DFT results

NaCrP2O7 (C2), (11-1) surface | r2SCAN+U (remark: may be polar) | surface formation energy 0.98 J/m^2
Mg3V2O8 (magnesium orthovanadate) (Cmce, No. 64), (130) slab | DFT (r2SCAN) | surface formation energy 0.94 J/m^2
K3TbCl6 (P21/c), (10-2) surface | DFT (r2SCAN) | surface formation energy 0.21 J/m^2
BaCu2KTe4 (103) (I4mm, No. 107) | r2SCAN+rVV10 | surface formation energy 0.47 J/m^2
Cu13Mn3 (110) (Im-3m, No. 229) | DFT (r2SCAN) | surface formation energy 1.73 J/m^2
NNbZr (110) (P4/nmm, No. 129) | DFT (PBEsol) | surface formation energy 2.00 J/m^2
As5Fe12 (10-14) (R32, No. 155) | r2SCAN+rVV10 | surface formation energy 1.44 J/m^2
AlAsCdSe (11-20) (R3m, No. 160) | DFT (r2SCAN) | surface formation energy 0.53 J/m^2
Ag8Al4Sr (110) (I4/mmm, No. 139) | DFT (r2SCAN) | surface formation energy 1.01 J/m^2
BPdRh (111) (Fdd2, No. 43) | DFT (r2SCAN) | surface formation energy 1.88 J/m^2
C2In2NbTi3 (01-11) (P3m1, No. 156) | DFT (PBEsol) | surface formation energy 2.17 J/m^2
Co5GeMn6 (010) (Cmmm, No. 65) | DFT (r2SCAN) | surface formation energy 2.00 J/m^2
Ca4O5Zn (001) (I4, No. 79) | DFT (r2SCAN) | surface formation energy 0.77 J/m^2
IrTa8 (01-12) (R-3, No. 148) | r2SCAN+rVV10 | surface formation energy 3.31 J/m^2
CsHg3Bi (Cmcm), (010) surface | r2SCAN+rVV10 | surface formation energy 0.40 J/m^2
ErNi2Si2 (001) (I4/mmm, No. 139), NM calculation | DFT (r2SCAN) | surface formation energy 1.95 J/m^2
monoclinic yttrium niobate (010) | DFT (r2SCAN) | surface formation energy 0.80 J/m^2
Fe2Ge2Nd (001) (I4/mmm, No. 139) | DFT (r2SCAN) | surface formation energy 1.50 J/m^2
Ag4Se8Sn3 (10-14) (R-3m, No. 166) | r2SCAN+rVV10 | surface formation energy 0.44 J/m^2
BaTeO4 (barium tellurate) (Pbcn, No. 60), (111) slab | DFT (r2SCAN) | surface formation energy 0.57 J/m^2
CuInSiTe4 (001) (I-4, No. 82) | r2SCAN+rVV10 (remark: may be polar) | surface formation energy 0.60 J/m^2
HfTe2Tl (0001) (R-3m, No. 166) | r2SCAN+rVV10 | surface formation energy 0.12 J/m^2
RuSiTi (110) (Ima2, No. 46) | DFT (r2SCAN) | surface formation energy 2.56 J/m^2
PrGeO (R-3m), (0001) surface | DFT (r2SCAN) | surface formation energy 1.02 J/m^2